Q: What does PBEsol + Landauer transport give for Ti solute at the fcc Al Σ3 (111)[1-10] STGB (coherent twin) (substituting for Al, 1.21 solute atoms per nm²) (remark: the same calculation in r2SCAN missed its lab check on pure metals' clean boundaries; the solute hardly binds there; the solute's site lies off the boundary plane; may not be converged)?
A: The ΔRA relative to the clean boundary is 0.127 fΩ m², the area-specific resistance is 0.259 fΩ m², the mean electron reflectivity is 27.6 % and the ballistic Landauer conductance per unit area is 1.066 ×10¹⁵ S/m².